Task: estimate the r²SCAN result for tetragonal HfAgGa₂ (space group P4/mmm) (-1.5% biaxial strain in the (001) plane) (remark: doubtful).
Answer: energy relative to the unstrained structure 5.499 meV atom⁻¹

Task: estimate the PET-OMat-S (machine-learned potential) result for orthorhombic PbSnTe₂ (space group Pmma) (-1% biaxial strain in the (001) plane).
Answer: energy relative to the unstrained structure 1.137 meV atom⁻¹ and avg. in-plane stress (+ = tension) -0.519 GPa

Task: estimate the PBE0 result for cubic Cu₂O (space group Pn3̄m) (+2% biaxial strain in the (111) plane) (remark: doubtful: it includes the strain energy of another functional's geometry).
Answer: energy relative to the unstrained structure 2.692 meV atom⁻¹

Task: estimate the PET-OMAD-S (machine-learned potential) result for orthorhombic Ti₃MoN₂ (space group Imm2) (-3% biaxial strain in the (001) plane, other dimensions held).
Answer: energy relative to the unstrained structure 39.41 meV atom⁻¹ and avg. in-plane stress (+ = tension) -18.95 GPa

Task: estimate the WC result for dolomite-type Mg₀.₅Cd₀.₅CO₃ (space group R3̄) (+3.6% shear strain between [1-100] and [0001]).
Answer: energy relative to the unstrained structure 1.835 meV atom⁻¹ and τ 1.548 GPa

Q: What does PBE+D3(BJ) give for monoclinic HfSnS₂Se₂ (space group Pm) (+1.6% biaxial strain in the (100) plane)?
A: The energy relative to the unstrained structure is 4.199 meV atom⁻¹ and the avg. in-plane stress (+ = tension) is 1.464 GPa.

Task: estimate the PBE result for tetragonal BaO₂ (+1% biaxial strain in the (110) plane).
Answer: energy relative to the unstrained structure 1.053 meV atom⁻¹ and avg. in-plane stress (+ = tension) 1.214 GPa

Q: What does PET-MAD-S 1.6 (machine-learned potential) give for rhombohedral CdSn₃S₄ (space group R3̄m) (+3% uniaxial strain along [0001])?
A: The energy relative to the unstrained structure is 3.727 meV atom⁻¹ and the stress along the uniaxial loading direction (positive for tension) is 1.737 GPa.

Q: What does GFN1-xTB (tight binding) give for LiAg7 (space group Fm-3m) (+4.5% shear strain between [001] and [110])?
A: The energy relative to the unstrained structure is 2.835 meV atom⁻¹ and the τ is 1.228 GPa.

Q: What does SevenNet-0 (machine-learned potential) give for trigonal CoPt₃Al₆ (space group P3m1) (+0.8% biaxial strain in the (0001) plane)?
A: The energy relative to the unstrained structure is 1.207 meV atom⁻¹ and the avg. in-plane stress (+ = tension) is 1.540 GPa.

Q: What does PET-MAD-S 1.6+D3(BJ) (machine-learned potential) give for trigonal ordered GaTe₀.₂₅Se₀.₅S₀.₂₅ (space group P3m1) (+3% biaxial strain in the (0001) plane, other dimensions held)?
A: The energy relative to the unstrained structure is 15.19 meV atom⁻¹ and the avg. in-plane stress (+ = tension) is 3.075 GPa.

Q: What does BLYP give for orthorhombic Ga₃AsSb₂ (space group Imm2) (+1% uniaxial strain along [010], other dimensions held)?
A: The energy relative to the unstrained structure is 0.735 meV atom⁻¹ and the stress along the uniaxial loading direction (positive for tension) is 0.794 GPa.